We ran HSE06 ΔSCF on r2SCAN+rVV10 geometries on a surface N atom (bonded to 4 Si; 1.9 Å below the adsorbate-free surface's top heavy atom) beside intact adsorbed acetic acid on bare β-Si3N4(10-10) (coverage 0.76 per nm²) (remark: its lab check passed, but had no case like this; at best metastable, as a reacted form is lower; a bond of the surface opens) and found that its E<sub>B</sub>(N 1s) (adsorbate-free surface E<sub>vac</sub> = 0, calibrated to one experimental line) is 404.43 eV and its N 1s core-level shift with respect to the substrate line is 0.84 eV.